compound  symmetry  system  theory  remark  result
PtS  Fm$\bar{3}$m  -  DFT-r2SCAN  -  electronic density of states near the Fermi level (within about 0.2 eV) 0.453 states/eV per atom; average Fermi velocity 11.12 10⁵ m/s; total energy with respect to the P42/mmc structure 497.5 meV per atom
Mg$_2$Fe$_2$Ge$_2$N  C2/m  (010) plane strained biaxially by +1.5%, remaining dimensions unchanged  DFT-r2SCAN  -  electronic density of states near the Fermi level (within about 0.2 eV) 0.492 states/eV per atom; mean in-plane stress (negative in compression) 3.568 GPa
MnFeRhGe  F$\bar{4}$3m  -  mBEEF  -  electronic density of states near the Fermi level (within about 0.2 eV) 0.652 states/eV per atom; average Fermi velocity 2.016 10⁵ m/s; spin polarisation in the vicinity of the Fermi level 77.67 %; max. atomic spin moment m$_s$ 3.393 Bohr magnetons
NiAg$_5$In$_4$  C2/m  under biaxial strain of +1.2% in the (001) plane  HSEsol  -  electronic density of states near the Fermi level (within about 0.2 eV) 0.352 states/eV per atom; mean in-plane stress (negative in compression) 1.185 GPa
Hf$_5$ZrGa$_2$O$_2$  Amm2  -  DFT-HSE06  -  electronic density of states near the Fermi level (within about 0.2 eV) 0.387 states/eV per atom
SrIr$_3$Al$_2$  P6/mmm  cell parameters taken from SrIr$_3$Ga$_2$  DFT-PBEsol  doubtful  electronic density of states near the Fermi level (within about 0.2 eV) 0.492 states/eV per atom
MoZr2N  Immm  -  DFT (LDA)  -  electronic density of states near the Fermi level (within about 0.2 eV) 0.736 states/eV per atom; average Fermi velocity 3.068 10⁵ m/s
PdIn3  Pmmn  on the lattice of PdSn3  DFT-r2SCAN  doubtful: the k-mesh, or the interpolation on it, may be too coarse  electronic density of states near the Fermi level (within about 0.2 eV) 0.398 states/eV per atom
NiIr$_7$  I4/mmm  cell parameters taken from NiCu$_7$  DFT-HSE06  -  electronic density of states near the Fermi level (within about 0.2 eV) 0.670 states/eV per atom
CoPtAs  F$\bar{4}$3m  -  DFT-PBEsol  -  electronic density of states near the Fermi level (within about 0.2 eV) 0.719 states/eV per atom; average Fermi velocity 3.067 10⁵ m/s; spin polarisation in the vicinity of the Fermi level 28.63 %; modulus of rigidity (Hill average) 19.82 GPa; VRH-averaged elastic modulus E 57.55 GPa; elastic stiffness constant C$_{11}$ 203.9 GPa
MoPd$_5$  Cmmm  -  DFT-HSE06  -  electronic density of states near the Fermi level (within about 0.2 eV) 0.543 states/eV per atom
Ru$_6$PtNi$_2$  P$\bar{3}$m1  at 3 GPa  DFT-r2SCAN  -  electronic density of states near the Fermi level (within about 0.2 eV) 1.213 states/eV per atom
PdS$_2$  Pnnm  -  DFT-HSE06  -  electronic density of states near the Fermi level (within about 0.2 eV) 0.359 states/eV per atom
BaSrIr$_2$O$_6$  P3m1  -  DFT-r2SCAN  -  electronic density of states near the Fermi level (within about 0.2 eV) 0.503 states/eV per atom
Rb3CrS4  I-43m  on the lattice of Rb3CrSe4  N12  -  electronic density of states near the Fermi level (within about 0.2 eV) 0.588 states/eV per atom; spin polarisation in the vicinity of the Fermi level 99.99 %; max. atomic spin moment m$_s$ 0.946 Bohr magnetons
MgLa$_2$MoO$_6$  R$\bar{3}$  -  mBEEF  -  electronic density of states near the Fermi level (within about 0.2 eV) 0.456 states/eV per atom; spin polarisation in the vicinity of the Fermi level 100 %; max. atomic spin moment m$_s$ 1.631 Bohr magnetons
VPt$_3$Zn$_2$  P4/mmm  (001) plane strained biaxially by +1.6%, remaining dimensions unchanged  DFT-r2SCAN  -  electronic density of states near the Fermi level (within about 0.2 eV) 0.535 states/eV per atom; strain energy E$_s$ 10.47 meV per atom; mean in-plane stress (negative in compression) 7.011 GPa
half-Heusler MgCuSb  -  -  DFT-r2SCAN  -  electronic density of states near the Fermi level (within about 0.2 eV) 0.105 states/eV per atom
Al3MoRu2  P4/mmm  on the lattice of Ti3MoRu2  r2SCAN+rVV10  -  electronic density of states near the Fermi level (within about 0.2 eV) 0.655 states/eV per atom
ScCrW4  Cm  -  HSE12  -  electronic density of states near the Fermi level (within about 0.2 eV) 0.495 states/eV per atom
Au$_5$Zn  P$\bar{6}$2m  -  DFT (LDA)  -  electronic density of states near the Fermi level (within about 0.2 eV) 0.276 states/eV per atom
Nb$_6$Cr  C2/m  -  DFT-r2SCAN  -  electronic density of states near the Fermi level (within about 0.2 eV) 1.206 states/eV per atom
Hf$_3$VCo$_4$  P4/mmm  under biaxial strain of -2% in the (001) plane  DFT-HSE06  -  electronic density of states near the Fermi level (within about 0.2 eV) 0.298 states/eV per atom; spin polarisation in the vicinity of the Fermi level 47.88 %; max. atomic spin moment m$_s$ 1.691 Bohr magnetons
Ti$_5$WMn$_4$  P4/mmm  at 16 GPa  DFT-PBEsol  -  electronic density of states near the Fermi level (within about 0.2 eV) 1.015 states/eV per atom
Co$_2$Pt$_2$PdNi  P4mm  -  DFT (LDA)  -  electronic density of states near the Fermi level (within about 0.2 eV) 1.142 states/eV per atom; spin polarisation in the vicinity of the Fermi level -50.09 %; max. atomic spin moment m$_s$ 1.796 Bohr magnetons
IrSi  Pmmn  cell parameters taken from NiSi  LAK  -  electronic density of states near the Fermi level (within about 0.2 eV) 0.670 states/eV per atom; average Fermi velocity 3.779 10⁵ m/s
Ga$_3$P$_2$As  Immm  cell parameters taken from In$_3$P$_2$As  mBEEF  -  electronic density of states near the Fermi level (within about 0.2 eV) 0.609 states/eV per atom
NbWRuCo5  Pmm2  -  SG4  doubtful: the average over energy may be far from the value at the Fermi level itself, and can even change the other way  electronic density of states near the Fermi level (within about 0.2 eV) 0.891 states/eV per atom
MgPtAu$_6$  I4/mmm  -  r2SCAN+rVV10  -  electronic density of states near the Fermi level (within about 0.2 eV) 0.294 states/eV per atom
Ag$_2$CoNiAl$_4$  P4mm  -  DFT-PBEsol  -  electronic density of states near the Fermi level (within about 0.2 eV) 0.324 states/eV per atom; spin polarisation in the vicinity of the Fermi level 6.72 %; modulus of rigidity (Hill average) 50.54 GPa; VRH-averaged elastic modulus E 134.8 GPa; elastic stiffness constant C$_{11}$ 208.8 GPa; elastic stiffness constant C$_{12}$ 88.25 GPa
Ta$_7$Ni  Im$\bar{3}$m  -  DFT-r2SCAN  -  electronic density of states near the Fermi level (within about 0.2 eV) 1.010 states/eV per atom
La$_2$Sc$_2$HfZrPt$_4$  C222  +4.5% shear, axes [100] and [001]  DFT-r2SCAN  -  electronic density of states near the Fermi level (within about 0.2 eV) 0.821 states/eV per atom; strain energy E$_s$ 7.338 meV per atom; shear stress σ$_s$ 2.227 GPa